DFT results

| Formula | Symmetry | Functional | Result |
|---|---|---|---|
| RbLaMo2O8 | P4/nnc | r²SCAN | number of electrons in occupied 4p states per Rb atom 6.0; normalized first moment of the occupied Rb 4p projected density of states about the VBM -8.45 eV; number of electrons in occupied 5d states per La atom 1.0; normalized first moment of the occupied La 5d projected density of states about the VBM -2.72 eV; number of electrons in occupied 4f states per La atom 0.2; normalized first moment of the occupied La 4f projected density of states about the VBM -1.69 eV |
| K5NaO2Se | P4/mmm, #123 | r2SCAN+rVV10 | V/N 29 Å^3/atom |